[HSEsol] PtSiTi (F-43m): calculated minimum vertical band gap = 2.613 eV
[rVV10] ClINiO8 (R3), N-on-O substitution (site 2 of 4), 1 in every 24 substituted: calculated largest spacing between adjacent energy levels near the Fermi level = 0.469 eV, calculated HOMO-LUMO gap = 0.469 eV
[PBE] Ge3Si3N8 (P-6), Sb substituting for Ge, 16.7% Sb: cell parameter a = 7.998 Å, unit cell dimension c = 3.050 Å, average distance from the impurity site to the 4 nearest atoms = 2.064 Å, per-atom volume change ΔV/V_0 = 3.318 %
[MACE-MPA-0+D3(BJ) (machine-learned potential)] Mo4S3Se3Te2 (Pm), neutral Te vacancy (site 1 of 2), 24-atom cell, from the pure elements: E_f = 1.73 eV
[PBEsol] Ag2Se (P212121), (100) surface, 4.5 Å film: CBM depth below vacuum = 4.23 eV
[PBE] As2NaSn2(11-20) slab (R-3m), 6.1 Å thick layer: DOS within ~0.2 eV of E_F = 0.890 states/eV per atom
[PBE] O4TaTi(0 1 0) slab (Cmmm), 13.6 Å thick layer: average distance from each atom to its closest neighbor = 1.978 Å, film thickness t from the outermost nuclear positions = 12.98 Å, shortest interatomic distance = 1.867 Å
[MACE-MPA-0 (machine-learned potential)] MoP4 (C2/c), (001) surface, 8.2 Å film: E_surf = 0.94 J/m^2
[LDA] Fe2PtPd (Pmmm), (110) surface, 8.7 Å film: net magnetization = 1.67 μB per atom
[r2SCAN] AlCu(1 1 0) slab (P4/mmm), 6.0 Å thick layer: work function = 4.56 eV
[LDA] BNbO4(1 1 0) slab (I41/amd), 8.7 Å thick layer: VBM depth below vacuum = 8.17 eV
[PBEsol] MnP (manganese phosphide) (Pnma), (1 0 0) facet, 10.3 Å thick layer: net magnetization = 0.75 μB per atom
[r2SCAN] tetragonal tungsten trioxide(1 0 0) slab (P4/ncc), 5.2 Å thick layer: CBM depth below vacuum = 5.46 eV; vs experimental value: WO3 (P21/c): electron affinity 6.4 eV
[PBE] ZnSnO3 (zinc metastannate) (Ibam): enthalpy of formation = -1.34 eV per atom
[PBE] CdSSe2Zn2 (Cm): V/N = 24.2 A^3/atom
[HSE06@PBE] LiGaSSe (Pmn21), (100) surface, 5.8 Å film: calculated band gap E_g = 2.89 eV